Simulation summary

disordered RuO2 layer on Ru(0001), with 3.8 OH per nm² (a model of ruthenium's native oxide) versus amorphous SiO2 with 4.1 OH per nm², initial uptake of MoCl5 after the inhibitor (dimethylamino)trimethylsilane (100 Pa; a full layer wherever it stays), p_precursor = 10 Pa by transition-state theory on optB88-vdW//r2SCAN+rVV10 (no better than guessing on published processes) (remark: r2SCAN+rVV10 missed its lab check on sticking probabilities; first steps on ideal surfaces, not a film's selectivity; one patch of a glass that a learned potential made; the limits are for a further step that takes 1 s or no time; the slab has a lower form; this approach missed its lab check on selectivity; uptake on oxidised Ru may be too low) -> lower limit of log10 of the uptake rate on oxidised Ru over that on SiO2 (250 °C) -2.0, upper limit of log10 of the uptake rate on oxidised Ru over that on SiO2 (250 °C) 4.2